Calculated properties

| formula | case | theory | remark | standard Gibbs energy change at 25 °C [kJ/mol] |
|---|---|---|---|---|
| aqueous conversion of [Co(C6H15NO3)(H2O)2]²⁺ (distorted octahedral, quartet, ligand bound by 3 alcohol OH and 1 amine N, protonated at coordinated alcohol O ×3) to [Co(C6H15NO3)(H2O)3]²⁺ (octahedral, quartet, ligand bound by 2 alcohol OH and 1 amine N, protonated at alcohol O and coordinated alcohol O ×2) | balanced by liquid water; ligand, in any protonation state: triethanolamine | PBE0-D3(BJ)/SMD//B3LYP-D4 with no outer waters | not checked against measurements | 10.0 |
| aqueous conversion of [VO2(C2H5NO2)2(H2O)]⁺ (trigonal bipyramidal, singlet, ligand bound by 2 carboxyl O, protonated at amine N ×2) to [VO(C2H5NO2)2(OH)2(H2O)]⁺ (octahedral, singlet, ligand bound by 2 carboxyl O, protonated at amine N ×2) | balanced by liquid water; ligand, in any protonation state: glycinate | ωB97M-V/SMD//B3LYP-D4 with no outer waters | not checked against measurements | 9.9 |
| aqueous conversion of [Pd(C3H2O4)2]²⁻ (square planar, singlet, ligand bound by 4 carboxyl O) to [Pd(C3H2O4)2(H2O)]²⁻ (square planar, singlet, ligand bound by 3 carboxyl O) | balanced by liquid water; ligand, in any protonation state: malonate | PBE0-D3(BJ)/SMD//B3LYP-D4 with no outer waters | not checked against measurements | 31.3 |
| aqueous conversion of [Hf(C7H4O3)(OH)2(H2O)3] (distorted capped trigonal prismatic, singlet, ligand bound by 1 carboxyl O and 1 phenolic O) to [Hf(C7H4O3)(OH)2(H2O)2] (octahedral, singlet, ligand bound by 1 carboxyl O and 1 phenolic O) | balanced by liquid water; ligand, in any protonation state: salicylate | r2SCAN-D4/SMD//B3LYP-D4 with no outer waters | not checked against measurements | -12.4 |
| aqueous conversion of [In(C6H5N3)2(H2O)4]³⁺ (octahedral, singlet, ligand bound by 2 ring N, protonated at ring N ×2) to [In(C6H5N3)2(H2O)5]³⁺ (pentagonal bipyramidal, singlet, ligand bound by 2 ring N, protonated at ring N ×2) | balanced by liquid water; ligand, in any protonation state: benzotriazole | ωB97M-V/SMD//B3LYP-D4 with no outer waters | not checked against measurements | 19.1 |
| aqueous conversion of [Cu(C5H7O2)2]⁻ (distorted trigonal planar, singlet, ligand bound by 1 C and 2 carbonyl O) to [Cu(C5H7O2)2(H2O)]⁻ (seesaw, singlet, ligand bound by 3 carbonyl O) | balanced by liquid water; ligand, in any protonation state: acetylacetonate | r2SCAN-D4/SMD//B3LYP-D4 with no outer waters | not checked against measurements | 34.3 |
| aqueous conversion of [La(C6H5O2)(H2O)8]²⁺ (tricapped trigonal prismatic, singlet, ligand bound by 1 phenolic O, protonated at phenolic O) to [La(C6H5O2)(H2O)6]²⁺ (dodecahedral, singlet, ligand bound by 1 phenolic O and 1 phenolic OH, protonated at coordinated phenolic O) | balanced by liquid water; ligand, in any protonation state: catecholate | LC-ωPBE-D3(BJ)/SMD//B3LYP-D4 with no outer waters | not checked against measurements | -29.8 |
| aqueous conversion of [Ti(C6H6O7)(OH)(H2O)2] (distorted octahedral, doublet, ligand bound by 1 alcohol OH and 2 carboxyl O, protonated at carboxyl O and coordinated alcohol O) to [Ti(C6H5O7)(H2O)4] (pentagonal bipyramidal, doublet, ligand bound by 1 alcohol O and 2 carboxyl O, protonated at carboxyl O) | balanced by liquid water; ligand, in any protonation state: citrate | LC-ωPBE-D3(BJ)/SMD//B3LYP-D4 with no outer waters | not checked against measurements | 21.4 |
| aqueous conversion of [Fe(H3SiO4)(OH)(H2O)4] (octahedral, quintet, ligand bound by 1 O, protonated at O ×3) to [Fe(H3SiO4)(OH)(H2O)3] (square pyramidal, quintet, ligand bound by 1 O, protonated at O ×3) | balanced by liquid water; ligand, in any protonation state: silicate | r2SCAN-D4/SMD//B3LYP-D4 with no outer waters | not checked against measurements | -5.3 |
| aqueous conversion of [Ru(C2H3O2)2(H2O)4] (octahedral, singlet, ligand bound by 2 carboxyl O) to [Ru(C2H3O2)2(H2O)3] (octahedral, singlet, ligand bound by 3 carboxyl O) | balanced by liquid water; ligand, in any protonation state: acetate | r2SCAN-D4/SMD//B3LYP-D4 with no outer waters | not checked against measurements | 9.9 |
| aqueous conversion of [Ba(C3H2O4)(OH)(H2O)5]⁻ (distorted capped trigonal prismatic, singlet, ligand bound by 1 carboxyl O) to [Ba(C3H2O4)(OH)(H2O)3]⁻ (pentagonal bipyramidal, singlet, ligand bound by 3 carboxyl O) | balanced by liquid water; ligand, in any protonation state: malonate | ωB97M-V/SMD//B3LYP-D4 with no outer waters | not checked against measurements | -2.9 |
| aqueous conversion of [Co(C3H4N2)2(OH)(H2O)3]⁺ (octahedral, quartet, ligand bound by 2 ring N, protonated at ring N ×2) to [Co(C3H3N2)(C3H4N2)(H2O)4]⁺ (octahedral, quartet, ligand bound by 2 ring N, protonated at ring N) | balanced by liquid water; ligand, in any protonation state: pyrazole | r2SCAN-D4/SMD//B3LYP-D4 with no outer waters | not checked against measurements | -1.2 |
| aqueous conversion of [Zr(H3SiO4)2(H2O)6]²⁺ (dodecahedral, singlet, ligand bound by 2 O, protonated at O ×6) to [Zr(H3SiO4)2(H2O)5]²⁺ (capped octahedral, singlet, ligand bound by 2 O, protonated at O ×6) | balanced by liquid water; ligand, in any protonation state: silicate | LC-ωPBE-D3(BJ)/SMD//B3LYP-D4 with no outer waters | not checked against measurements | -18.7 |
| aqueous conversion of [Sc(H2PO4)2(H2O)4]⁺ (octahedral, singlet, ligand bound by 2 phosphoryl O, protonated at phosphoryl O ×4) to [Sc(H2PO4)2(H2O)6]⁺ (dodecahedral, singlet, ligand bound by 2 phosphoryl O, protonated at phosphoryl O ×4) | balanced by liquid water; ligand, in any protonation state: phosphate | ωB97M-V/SMD//B3LYP-D4 with 12 explicit outer waters and a learned potential's vibrations | not checked against measurements; unsure by about 10 kJ/mol | 20.0 |
| formation of trigonal-bipyramidal [GaBr2(H2O)3]⁺(aq) from octahedral [GaBr2(H2O)4]⁺(aq) (both singlets) | H₂O(l) used to balance the equation | LC-ωPBE-D3(BJ)/SMD//B3LYP-D4 with no outer waters | not checked against measurements | 0.2 |
| aqueous conversion of [ReO3(C6H5O2)(H2O)] (distorted octahedral, singlet, ligand bound by 1 phenolic O and 1 phenolic OH, protonated at coordinated phenolic O) to [ReO2(C6H4O2)(OH)(H2O)] (octahedral, singlet, ligand bound by 2 phenolic O) | balanced by liquid water; ligand, in any protonation state: catecholate | PBE0-D3(BJ)/SMD//B3LYP-D4 with no outer waters | not checked against measurements | 2.2 |
| the aqueous conversion of [La(C2H3O2)(OH)(H2O)7]⁺ (capped square antiprismatic, singlet, ligand bound by 1 carboxyl O) to [La(C2H3O2)(OH)(H2O)6]⁺ (dodecahedral, singlet, ligand bound by 1 carboxyl O) | balanced by liquid water; ligand, in any protonation state: acetate | ωB97M-V/SMD//B3LYP-D4 with no outer waters | not checked against measurements | -2.3 |
| aqueous conversion of [Ba(H3SiO4)(H2O)8]⁺ (capped square antiprismatic, singlet, ligand bound by 1 OH, protonated at O ×2 and coordinated O) to [Ba(H3SiO4)(H2O)6]⁺ (dodecahedral, singlet, ligand bound by 1 O and 1 OH, protonated at O ×2 and coordinated O) | balanced by liquid water; ligand, in any protonation state: silicate | PBE0-D3(BJ)/SMD//B3LYP-D4 with no outer waters | not checked against measurements | 1.4 |
| aqueous conversion of [SiO(C7H4O3)(OH)2]²⁻ (tetrahedral, singlet, ligand bound by 1 phenolic O) to [Si(C7H4O3)(OH)4]²⁻ (trigonal bipyramidal, singlet, ligand bound by 1 phenolic O) | balanced by liquid water; ligand, in any protonation state: salicylate | ωB97M-V/SMD//B3LYP-D4 with 12 explicit outer waters and a learned potential's vibrations | not checked against measurements; unsure by about 10 kJ/mol | 7.0 |
| aqueous conversion of [Ge(C6H5O3)(OH)4]⁻ (octahedral, singlet, ligand bound by 1 carbonyl O and 1 phenolic O) to [Ge(C6H5O3)(OH)4]⁻ (trigonal bipyramidal, singlet, ligand bound by 1 phenolic O) | ligand, in any protonation state: maltolate | PBE0-D3(BJ)/SMD//B3LYP-D4 with no outer waters | not checked against measurements | 5.2 |
| aqueous conversion of [Sn(C2H8NO)2(OH)2]²⁺ (distorted seesaw, singlet, ligand bound by 2 alcohol OH, protonated at amine N ×2 and coordinated alcohol O ×2) to [Sn(C2H7NO)2]²⁺ (seesaw, singlet, ligand bound by 2 alcohol OH and 2 amine N, protonated at coordinated alcohol O ×2) | balanced by liquid water; ligand, in any protonation state: ethanolamine | ωB97M-V/SMD//B3LYP-D4 with no outer waters | not checked against measurements | -10.7 |